Computed values

## CuSbSe (Pnma), (010) surface, 6.1 Å slab
r2SCAN results
IP: 4.94 eV